Computed values

| compound | case | functional | remark | result |
|---|---|---|---|---|
| Pca2_1 ZrO2 (011) slab in vacuum (8 cation layers) | polar c axis, 3 O adsorbed as peroxide per 38 Å² cell on each surface | one-shot HSE06 on r2SCAN+rVV10 orbitals and geometries | not checked against measurements; the k-mesh can miss a band edge | Eea relative to the bulk conduction-band edge (positively polarised face) 3.09 eV; electron affinity χ of the negatively poled surface, referenced to the bulk conduction band minimum 3.91 eV |
| free-standing HfO2 slab (parent phase: monoclinic P21/c, orientation: (111), cation layers: 5) | 4 O adsorbed as peroxide per 49 Å² cell on each surface | one-shot HSE06 on r2SCAN+rVV10 orbitals and geometries | not checked against measurements; the k-mesh can miss a band edge | EA (bulk band edge, mean of both faces) 3.45 eV |
| a free-standing (010) film of 6 cation layers cut from monoclinic (P21/c) Hf0.5Zr0.5O2 | Hf and Zr in alternate planes, with 2 × (O added as a peroxide) on each face per 27 Å² cell | one-shot HSE06 on r2SCAN+rVV10 orbitals and geometries | not checked against measurements; the k-mesh can miss a band edge | EA (bulk band edge, mean of both faces) 3.46 eV |